| compound | space group | case | theory | remark | electronic DOS in a window of about ±0.2 eV centered on the Fermi energy [states/eV per atom] |
|---|---|---|---|---|---|
| TiPt4 | - | (001)-oriented slab, about 14 Å thick (on the ordered crystal's own axes), with Ni for the outermost Pt | DFT (LDA) | - | 0.913 |
| Mg3PtAu2 | P4/mmm, No. 123 | (101) slab, 12.1 Å film | DFT-r2SCAN | doubtful | 0.308 |